| Compound | Symmetry | System | Method | Remark | Result |
|---|---|---|---|---|---|
| FeCoGe4 | Cmmm | - | vdW-DF2 | - | near-Fermi-level density of states (DOS, window half-width ≈ 0.4 eV) 0.485 states/eV per atom; spin polarisation near the Fermi level 14.76 %; largest atomic spin magnetic moment 0.344 μ_B |
| Zr5Te4 | I4/m, tetragonal | (001) face, d_slab = 5.7 Å | r²SCAN | - | near-Fermi-level density of states (DOS, window half-width ≈ 0.2 eV) 0.854 states/eV per atom |
| SnTe5 | P2/m, monoclinic | (100) face, d_slab = 21.9 Å | HSE | - | electron work function 5.41 eV |
| TiPd4Al3 | R-3m, rhombohedral | neutral point defect Al_Ti, supercell size: 32 atoms, reference: pure elements | HSE | doubtful: it includes the strain energy of another functional's geometry | formation enthalpy -0.57 eV |
| TiPt4 | Imma, orthorhombic | - | vdW-DF-cx | - | theoretical E_gap 0.00 eV |
| TiVN | P3m1, trigonal | - | r²SCAN | - | E_form -1.26 eV/atom |
| Hf8C5N3 | R-3m | neutral N vacancy, 32-atom cell, from the pure elements | r²SCAN | doubtful | formation enthalpy 3.84 eV |
| B2Si2Ge2AsP | P-4, tetragonal | - | PET-OMat-S (machine-learned potential) | - | E_form -0.03 eV/atom |